First-principles data

RPBE run on Al3Pd2 (space group P-3m1, no. 164), N at a vacancy of Pd near Pd on Al's site, substituting one 2d Al atom (remark: not checked against measurements) finished: formation energy relative to that of interstitial N next to a vacancy of Al, vacancy on the 2d Al site, in a hole beside the vacant site = -0.59 eV